DFT results

Q: What does LC-ωPBE give for a Si dangling bond (backed by three Si, a centre of the Pb family) near the interface of SiO2 on Si(110) (0.7 Å into the Si from interface 2, total charge 0, reaction: Si• + HF → Si-F + H) (remark: one path at one site in one model; the released atom ends up bonded, not free; an end point may not be fully relaxed; more than one step, with one saddle converged; not checked against measurements)?
A: The transition-state energy relative to the isolated neutral dangling bond and gas-phase HF is 1.36 eV.